(010) ordered AgTe₀.₅SSe₀.₅ surface (space group Cmc2₁, no. 36), thickness t = 4.2 Å | optB88-vdW (remark: doubtful: it includes the strain energy of another functional's geometry) | specific surface energy 0.27 J/m2
(100) CoCaSi surface (space group P4/nmm, no. 129), thickness t = 5.8 Å | r2SCAN+rVV10 | specific surface energy 1.48 J/m2
(0001) Zn₃Ta surface (space group P6₃/mmc, no. 194), thickness t = 20.0 Å | SevenNet-l3i5 (machine-learned potential) | specific surface energy 1.21 J/m2
(112̄0) ordered Mg₀.₄Hg₀.₂Zn₀.₄Se surface (space group R3m, no. 160), thickness t = 6.2 Å | DFT-r2SCAN | specific surface energy 0.42 J/m2
(100) ordered In₀.₇₅Ga₀.₂₅P surface (space group I4̄2m, no. 121), thickness t = 11.5 Å | PET-OMat-S (machine-learned potential) | specific surface energy 0.85 J/m2
(110) Ag₈Sc surface (space group I4/mmm, no. 139), thickness t = 12.2 Å | DFT-r2SCAN | specific surface energy 0.93 J/m2
(110) AlMg₂Ca₃ surface (space group P4/mmm, no. 123), thickness t = 5.4 Å | DFT (LDA) (remark: doubtful: it includes the strain energy of another functional's geometry) | specific surface energy 0.72 J/m2
(112̄0) SnSc₂N surface (space group P6₃/mmc, no. 194), thickness t = 4.9 Å | DFT-PBEsol | specific surface energy 1.65 J/m2
SrAuCuGe2 (space group I-4m2), (100) surface, 4.3 Å film | r2SCAN+SOC | specific surface energy 0.89 J/m2
(001) perovskite calcium ruthenium trioxide surface, thickness t = 10.6 Å | MACE-MPA-0 (machine-learned potential) | specific surface energy 1.17 J/m2
(010) TaCuRb₂Se₄ surface (space group Fddd, no. 70), thickness t = 13.8 Å | DFT-HSE06 | specific surface energy 0.20 J/m2
(100) InPd₂Y₂ surface (space group P4/mbm, no. 127), thickness t = 15.3 Å | MS-B86bl (remark: doubtful: it includes the strain energy of another functional's geometry) | specific surface energy 1.34 J/m2